Computed values

Calculations on Cu2SnTeS2 (Cc, no. 9) with DFT-r2SCAN yield a Cu2SnS3–Cu2SnTe3 mixing energy (Cc endmembers as reference) of 20.34 meV atom⁻¹.